DFT results

crystal; space group; theory; remark; enthalpy of formation [eV per atom]
Au2InSb; P21/m; PBE+D3(BJ); doubtful: it includes the strain energy of another functional's geometry; -0.10